compound & space group & method & net magnetic moment μ [μB/atom] \\
\hline
HfPtAs & F-43m & r²SCAN & 0.00 \\
orthorhombic OsB2 & Pmmn & r²SCAN+rVV10 & 0.00 \\
La12OsMo11N36 & P1, #1 & HSEsol & 0.00 \\
Hf3Ti2TaPd8 & P4/mmm, #123 & r²SCAN & 0.00 \\